First-principles data

Compound & System & Functional & Remark & Adsorption energy (negative if bound) [eV] \\
\hline
SiH(NMe2)3 adsorbed on hydroxylated α-Al2O3(0001), with 15.3 bridging OH per nm² & not dissociated, surface concentration 0.73E14 cm-2 & ωB97M-V//r2SCAN+rVV10 & not checked against measurements & -0.90 \\
Mo(CO)6 adsorbed on α-cristobalite SiO2(101) with 2.4 OSiMe3 and 2.4 OH per nm² & coverage 0.61 per nm², intact & HSE06-D3//r2SCAN+rVV10 & not checked against measurements; one of several forms of this termination & -0.55 \\